First-principles data

We ran rev-vdW-DF2 on CH2C(CH2)NC(CH3)NCCH2* → CH3C(N)NC(CH2)CH2* + CH2C* on Ni-terminated δ-Ni2Si(100) (b < a < c) (remark: this method missed its lab check) and found that its ETS − EIS, with the adsorbed reactant as initial state is 1.37 eV.

We ran rev-vdW-DF2 on cyclo[CH(SiCl3)CHCHCHCH]* → cyclo[CH(SiCl2)CHCHCHCH]* + Cl* on Si-terminated tetragonal MoSi2(112) (remark: this method missed its lab check) and found that its ETS − EIS, with the adsorbed reactant as initial state is 1.63 eV and its transition-state energy relative to the gas-phase reactant is -0.28 eV.

When the reaction cyclo[C(CHCH2)CHCHCHCH]* → cyclo[C(CHCH)CHCHCHCH]* + H* on Ni(111) is calculated with RPBE//rev-vdW-DF2, the ETS − EIS, with the adsorbed reactant as initial state is 0.71 eV.

We ran RPBE//rev-vdW-DF2 on cyclo[CH2CH2CH2CHCH]* → cyclo[CH2CH2CHCHCH]* + H* on Ir(111) and found that its ETS − EIS, with the adsorbed reactant as initial state is 0.59 eV and its transition-state energy relative to the gas-phase reactant is 0.41 eV.

When I atom transfer from adsorbed SiH2I to the Si-terminated NbSi2(10-12) surface, leaving SiH2* is calculated with rev-vdW-DF2 (remark: this method missed its lab check; a bond is so stretched that an adsorbate may be little more than its pieces; the saddle has no imaginary mode on a rigid slab), the ETS − EIS, with the adsorbed reactant as initial state is 0.00 eV.

When the reaction cyclo[C(CH)CCHCHCH]* → cyclo[C(C)CCHCHCH]* + H* on Al/Sc-terminated Al3Sc(111) is calculated with optB88-vdW//rev-vdW-DF2 (remark: the same calculation in rev-vdW-DF2 missed its lab check), the ETS − EIS, with the adsorbed reactant as initial state is 1.34 eV.

When HCHO* → HCO* + H* on Mo(111) is calculated with r2SCAN+rVV10//rev-vdW-DF2 (remark: the same calculation in rev-vdW-DF2 missed its lab check), the ETS − EIS, with the adsorbed reactant as initial state is 0.57 eV and the transition-state energy relative to the gas-phase reactant is -1.89 eV.

We ran rev-vdW-DF2 on the reaction Ru(cymene)(chd)* → Ru(chd)* + cymene* on Ru(0001) precovered with 10.1 H per nm² (1.59 nm² cell, chd: 1,3-cyclohexadiene, cymene: p-cymene) (remark: this method missed its lab check on clean surfaces' barriers; the search may have missed a lower arrangement of the layer; the path may rise further; only an estimate, as no saddle converged) and found that its ETS − EIS, with the adsorbed reactant as initial state is 0.97 eV.

When the loss of one H atom from adsorbed CH3CH to the Al/Rh-terminated RhAl(110) surface, leaving CH3C* and H* is calculated with rev-vdW-DF2 (remark: this method missed its lab check), the ETS − EIS, with the adsorbed reactant as initial state is 0.55 eV.

We ran RPBE//rev-vdW-DF2 on SiHCl* → SiH* + Cl* on Cu(111) and found that its ETS − EIS, with the adsorbed reactant as initial state is 0.54 eV.

When splitting of chemisorbed or physisorbed CH3CH into CH3* + CH* on aluminum-terminated θ-CuAl2(001) is calculated with RPBE//rev-vdW-DF2, the ETS − EIS, with the adsorbed reactant as initial state is 1.66 eV.

We ran RPBE//rev-vdW-DF2 on the reaction C2H2* → 2 CH* on N-terminated ε-TaN(10-11) (remark: a much lower path may exist) and found that its ETS − EIS, with the adsorbed reactant as initial state is 2.25 eV and its transition-state energy relative to the gas-phase reactant is -0.67 eV.

We ran r2SCAN+rVV10//rev-vdW-DF2 on the reaction Mo(N(CH3)2)2(NH2)* → Mo(N(CH3)2)2* + NH2* on Mo/N-terminated β-Mo2N(001) (remark: the same calculation in rev-vdW-DF2 missed its lab check) and found that its ETS − EIS, with the adsorbed reactant as initial state is 0.65 eV.

When SiH3F_ad → SiH2F_ad + H_ad on PtSi (011) (Si-terminated, axes b < a < c) is calculated with r2SCAN+rVV10//rev-vdW-DF2 (remark: the same calculation in rev-vdW-DF2 missed its lab check), the ETS − EIS, with the adsorbed reactant as initial state is 0.27 eV and the transition-state energy relative to the gas-phase reactant is -0.01 eV.

We ran r2SCAN+rVV10//rev-vdW-DF2 on splitting of Ir(CH2CHCH2)(CO)3* into Ir(CO)3* + CH2CHCH2* on the mixed aluminum/iridium-terminated IrAl(110) surface (remark: the same calculation in rev-vdW-DF2 missed its lab check) and found that its ETS − EIS, with the adsorbed reactant as initial state is 0.56 eV and its transition-state energy relative to the gas-phase reactant is -3.50 eV.

When cyclo[C(CH3)CH2CH2CH2CH2]* → cyclo[C(CH3)CH2CH2CH2CH]* + H* on Rh(111) is calculated with optB88-vdW//rev-vdW-DF2 (remark: the same calculation in rev-vdW-DF2 missed its lab check), the ETS − EIS, with the adsorbed reactant as initial state is 0.25 eV.

We ran r2SCAN+rVV10//rev-vdW-DF2 on the reaction Ti(CH3NCH2)(N(CH3)2)* → Ti(N(CH3)2)* + CH3NCH2* on Si-terminated C54-TiSi2(111) (remark: the same calculation in rev-vdW-DF2 missed its lab check) and found that its ETS − EIS, with the adsorbed reactant as initial state is 0.83 eV.

When the reaction MoF5* → MoF4* + F* on Si-terminated Mo3Si(110) is calculated with rev-vdW-DF2 (remark: this method missed its lab check; further bonds break past the saddle), the ETS − EIS, with the adsorbed reactant as initial state is 0.21 eV and the transition-state energy relative to the gas-phase reactant is -2.69 eV.

When SiCl3* → SiCl2* + Cl* on Co(0001) is calculated with r2SCAN+rVV10//rev-vdW-DF2 (remark: the same calculation in rev-vdW-DF2 missed its lab check), the ETS − EIS, with the adsorbed reactant as initial state is 0.03 eV.

When the reaction AlH3(N(CH3)3)* → AlH2(N(CH3)3)* + H* on Al/Co-terminated CoAl(110) is calculated with optB88-vdW//rev-vdW-DF2 (remark: the same calculation in rev-vdW-DF2 missed its lab check; it probably has a faster way to split), the ETS − EIS, with the adsorbed reactant as initial state is 0.05 eV and the transition-state energy relative to the gas-phase reactant is -3.24 eV.

When O atom transfer from adsorbed CH3CH(O)CHN(CH2)CH2 to the Si-terminated NiSi2(111) surface, leaving CH3CHCHN(CH2)CH2* is calculated with RPBE//rev-vdW-DF2, the ETS − EIS, with the adsorbed reactant as initial state is 1.20 eV.

We ran RPBE//rev-vdW-DF2 on the reaction H2* → 2 H* on Ni/Si-terminated NiSi(111) precovered with 2.6 Si per nm² (1.16 nm² cell) and found that its ETS − EIS, with the adsorbed reactant as initial state is 0.61 eV, its Ea of the reverse step, with the products adsorbed apart as the reference is 1.21 eV and its transition-state energy relative to the gas-phase reactant is 0.63 eV.

We ran r2SCAN+rVV10//rev-vdW-DF2 on SiI3OC(CH3)(CHC(CH3)(O))* → acac* + SiI3* on the Si-terminated CoSi2(111) surface (acac: acetylacetonate) (remark: the same calculation in rev-vdW-DF2 missed its lab check; a lower, chelated state may have been missed; only an estimate, as no saddle converged) and found that its ETS − EIS, with the adsorbed reactant as initial state is 0.75 eV.

When the reaction Al(C2H5)3* → Al(C2H5)2* + C2H5* on Al/Ni-terminated NiAl(110) precovered with 6.4 Cl per nm² (0.94 nm² cell) is calculated with rev-vdW-DF2 (remark: this method missed its lab check on clean surfaces' barriers; the layer rearranges into a higher form than its reference, and a lower one may exist; it may split as it lands; the search may have missed a lower arrangement of the layer), the ETS − EIS, with the adsorbed reactant as initial state is 0.12 eV.